Calculated properties

Formula; Symmetry; Method; Electrons per atom (filled shells, Si 3p); Band centre from the valence band top (filled shells, Si 3p) [eV]; Electrons per atom (filled shells, N 2p); Band centre from the valence band top (filled shells, N 2p) [eV]
Sr3Li4Si2N6; C2/m, no. 12; r2SCAN; 1.1; -3.90; 4.7; -2.22